Calculated properties

Compound, System, Method, Remark, Energy required to break the bond at T = 0 K [eV]
gas-phase dissociation SiMe2(NEtMe) → SiMe(NEtMe) + CH3, -, PBE0-D3(BJ)//ωB97X-D3(BJ), not checked against measurements, 2.17
the gas-phase dissociation Ni(CO)3(py) → Ni(CO)3 + pyridine, py: pyridine, PBE0-D3(BJ)//ωB97X-D3(BJ), not checked against measurements, 0.72
gas-phase dissociation Sn(OH)(acac) → Sn(acac) + OH, acac: acetylacetonato, r²SCAN-D4//ωB97X-D3(BJ), not checked against measurements, 3.99
gas-phase dissociation Sb(SiMe3)3 → Sb(SiMe3)2 + SiMe3, -, r²SCAN-D4//ωB97X-D3(BJ), not checked against measurements, 2.55
CHF2CH2 + F channel of gas-phase CH2FCHF2 dissociation, "parent molecule: 1,1,2-trifluoroethane", r²SCAN-D4//ωB97X-D3(BJ), not checked against measurements, 4.55
CH2ClCH2Cl → CH2Cl + CH2Cl (gas phase), "parent molecule: 1,2-dichloroethane", B2GP-PLYP-D3(BJ)//ωB97X-D3(BJ), not checked against measurements, 3.61
the gas-phase dissociation CFClBr → CClBr + F, -, r²SCAN-D4//ωB97X-D3(BJ), not checked against measurements, 4.40
NbBr + O channel of gas-phase NbOBr dissociation, -, PBE0-D3(BJ)//ωB97X-D3(BJ), not checked against measurements, 7.28
MoO2I + I channel of gas-phase MoO2I2 dissociation, -, CCSD(T)//ωB97X-D3(BJ), not checked against measurements; some of this molecule's thresholds have a large triples correction, 2.87
gas-phase dissociation GeH2Me2 → GeHMe2 + H, -, ωB97M-V//ωB97X-D3(BJ), not checked against measurements, 3.59
gas-phase dissociation BH(NEtMe) → BH + NEtMe, -, B2GP-PLYP-D3(BJ)//ωB97X-D3(BJ), not checked against measurements, 4.71
gas-phase dissociation AlMe3(NMe3) → AlMe3 + NMe3, -, PBE0-D3(BJ)//ωB97X-D3(BJ), not checked against measurements, 1.14
gas-phase dissociation tmeda → CH2NMe2 + CH2NMe2, parent molecule: tetramethylethylenediamine, ωB97M-V//ωB97X-D3(BJ), not checked against measurements, 2.96
MoF3Cl2 + Cl channel of gas-phase MoF3Cl3 dissociation, -, CCSD(T)//ωB97X-D3(BJ), not checked against measurements; some of this molecule's thresholds have a large triples correction, 1.60
the gas-phase dissociation PO(OH) → P(OH) + O, -, r²SCAN-D4//ωB97X-D3(BJ), not checked against measurements, 6.97
gas-phase dissociation iPrOH → OiPr + H, parent molecule: isopropanol, ωB97M-V//ωB97X-D3(BJ), not checked against measurements, 4.42
the gas-phase dissociation YH2(NH2) → YH(NH2) + H, -, r²SCAN-D4//ωB97X-D3(BJ), not checked against measurements, 2.97
LaFCl + Cl channel of gas-phase LaFCl2 dissociation, -, r²SCAN-D4//ωB97X-D3(BJ), not checked against measurements, 5.28
cleavage of the Re(OH)3–OH bond in gas-phase Re(OH)4, -, B2GP-PLYP-D3(BJ)//ωB97X-D3(BJ), not checked against measurements, 3.41
cleavage of the GaBr3–C2H4 bond in gas-phase GaBr3(C2H4), -, ωB97M-V//ωB97X-D3(BJ), not checked against measurements, 0.41
IrCl2 + H channel of gas-phase IrHCl2 dissociation, -, PBE0-D3(BJ)//ωB97X-D3(BJ), not checked against measurements, 2.70
gas-phase dissociation TiCpF → TiCp + F, -, CCSD(T)//ωB97X-D3(BJ), not checked against measurements; a ground state's spin is unsure, 6.80
reaction TeI(g) → Te(g) + I(g), -, PBE0-D3(BJ)//ωB97X-D3(BJ), not checked against measurements, 1.93
gas-phase dissociation SiH3(OPh) → SiH2(OPh) + H, -, PBE0-D3(BJ)//ωB97X-D3(BJ), not checked against measurements, 3.72
reaction MnI(g) → Mn(g) + I(g), -, PBE0-D3(BJ)//ωB97X-D3(BJ), "not checked against measurements; includes a large, rough spin-orbit shift", 2.52
cleavage of the ScCl2–NCO bond in gas-phase ScCl2(NCO), -, CCSD(T)//ωB97X-D3(BJ), not checked against measurements, 5.61
gas-phase dissociation Hacac → acac + H, "parent molecule: acetylacetone (enol), acac: the neutral radical of the acetylacetonato ligand", CCSD(T)//ωB97X-D3(BJ), not checked against measurements, 4.05
gas-phase dissociation SiH(OEt) → SiH + OEt, -, r²SCAN-D4//ωB97X-D3(BJ), not checked against measurements; a structure keeps a stray imaginary mode, 4.39
gas-phase dissociation Ir(Me-amd)(CO)2 → Ir(Me-amd)(CO) + CO, "Me-amd: N,N'-dimethylacetamidinato", PBE0-D3(BJ)//ωB97X-D3(BJ), not checked against measurements, 3.00
WI2 + O channel of gas-phase WOI2 dissociation, -, r²SCAN-D4//ωB97X-D3(BJ), not checked against measurements, 7.79
AsI + I channel of gas-phase AsI2 dissociation, -, CCSD(T)//ωB97X-D3(BJ), not checked against measurements, 1.86
gas-phase dissociation SnMe(OH)3 → Sn(OH)3 + CH3, -, CCSD(T)//ωB97X-D3(BJ), not checked against measurements, 3.00